At the r2SCAN level, Cu2Ga2Te3S (C2) shows a κ_lat along the a axis at room temperature from the phonon Boltzmann equation in r2SCAN of 7.50 W/(m·K), a b-axis κl at room temperature obtained by solving the BTE with the r²SCAN functional of 7.02 W/(m·K), a c-axis κ_lat at room temperature from first-principles Boltzmann transport (r²SCAN) of 6.97 W/(m·K), a Λ at κ_cum/κL = 0.5 (r2SCAN phonon BTE, 300 K) of 114.5 nm, an isotope-pure κph at room temperature, averaged over directions (BTE, r2SCAN) of 7.28 W/(m·K) and a 4-phonon to total scattering rate ratio for heat-carrying modes (phonon BTE, r2SCAN, 300 K) of 12.2 %.
At the HSE06 level, K₂NaInP₂ (Ibam) shows a ΔHf of -0.50 eV/atom.
At the r²SCAN+U level, NiMn2V3(PO4)6 (R3) (remark: without scattering by spins) shows a r2SCAN+U phonon thermal conductivity in the a direction at room temperature from Boltzmann transport theory of 2.57 W/(m·K), a lattice contribution to the thermal conductivity along b at room temperature (Peierls–Boltzmann equation, r2SCAN with a Hubbard U correction) of 2.57 W/(m·K), a c-axis lattice thermal conductivity at room temperature from the Boltzmann transport equation with r2SCAN+U of 2.51 W/(m·K), a largest principal value of the r2SCAN+U BTE lattice thermal conductivity tensor at room temperature of 2.57 W/(m·K) and an average κL at room temperature without isotope scattering (r2SCAN+U, phonon BTE) of 2.55 W/(m·K).
According to r²SCAN+rVV10, Fe₅B₂ (110) (C2/c) has a WF of 4.14 eV.
According to at 0 K, r²SCAN+rVV10, AgCd2InSe4 (Pmn21) has a largest component of the clamped Pockels tensor of 4.31 pm/V, a largest n³r at constant strain of 81.5 pm/V and a best-direction ratio of clamped n³r to the dielectric constant along the field of 7.89 pm/V.
According to r2SCAN, Hf₃Rh (Cmcm) has a shear modulus G of 31 GPa and a Young's modulus of 86 GPa.
At the first-order quasi-harmonic phonons in HSE06 (with r²SCAN's k-mesh correction) level, chalcopyrite AgAlSe₂ shows a highest directional linear thermal expansivity at room temperature calculated with HSE06 of 14.5 ppm/K.
According to strained cells' stresses (r²SCAN+rVV10), Na₂Sr₃P₄ (P2₁/c) has a longitudinal modulus M passed to AMSET of 80 GPa.
According to r2SCAN, Ti₄Rh₃ (I4/mmm) has a shear modulus G of 37 GPa and a Young's modulus of 105 GPa.
At the G0W0 with the Bethe-Salpeter equation (from r²SCAN) level, AlS (R3m) (remark: estimated for the indirect exciton, with the direct one at 3.36 eV) shows a calculated optical energy gap from BSE on top of G0W0 of 2.29 eV.
According to r2SCAN, Ca₃Co₄Ge₄ (I4̄3m) has a ΔHf of -0.44 eV/atom.
According to r2SCAN, monoclinic Gd₂MoO₆ (remark: without LO-TO splitting) has a highest phonon wavenumber at q = 0 (without LO–TO splitting) of 867 cm^-1.
At the r²SCAN+rVV10 level, La₃Ga₃Al (Imm2) shows a net spin moment of 0.00 μB per atom.
At the HSE06 level, LiPmTe₂ (P3m1) (remark: 4f levels left out) shows a calculated minimum direct band gap of 2.69 eV and a calculated fundamental gap including spin–orbit effects of 1.69 eV.
According to r²SCAN+rVV10, Y₂GeTe₄ (C2/m) has a κ_lat along the a axis at room temperature from the phonon Boltzmann equation in r2SCAN of 0.76 W/(m·K), a b-axis κl at room temperature obtained by solving the BTE with the r²SCAN functional of 1.00 W/(m·K), a c-axis κ_lat at room temperature from first-principles Boltzmann transport (r²SCAN) of 0.75 W/(m·K), a Λ at κ_cum/κL = 0.5 (r2SCAN phonon BTE, 300 K) of 10.6 nm, an isotope-pure κph at room temperature, averaged over directions (BTE, r2SCAN) of 0.86 W/(m·K) and a 4-phonon to total scattering rate ratio for heat-carrying modes (phonon BTE, r2SCAN, 300 K) of 14.9 %.
At the HSE06 level, As₂SO₆ (P2₁2₁2) shows a calculated minimum direct band gap of 6.02 eV.
According to r2SCAN, GdBi (Fm3̄m) has a bulk modulus B0 of 56 GPa.
At the HSE06 level, Ba4SbAsO (I4mm) shows a calculated minimum direct band gap of 1.20 eV.
At the r²SCAN+rVV10 level, Rb₄Hf₃S₁₄ (C2/c) shows a bulk modulus B0 of 23 GPa.
According to r2SCAN, IrO₃ (101̄1) (R3̄c) has a surface energy σ of 1.20 J/m^2.
According to r²SCAN, with independent particles, Sc₃Pd₅ (Cmcm) has an imaginary part of the film's refractive index at 193 nm of 2.13, a film n at 193 nm of 1.00 and a thickness needed to block 193 nm light to OD 3 of 53 nm.
According to r2SCAN, HfMo₂ (Fd3̄m) has a width of the photon-energy range with indefinite permittivity of 0.00 eV, a CIE 1976 a,b chroma of 2, a CIE 1976 lightness (L*) of 84.4, a color coordinate a* of -2, a CIELAB yellow-blue coordinate b* of 1 and a minimum plasma frequency over polarization directions of 5.13 eV.
According to r2SCAN, Sr₂MnSbO₆ (I4/m) has a V/N of 12.4 Å³/atom.
According to r2SCAN, Zn₂PbSiP₄ (I4̄) has a shear modulus G of 45 GPa and a Young's modulus of 114 GPa.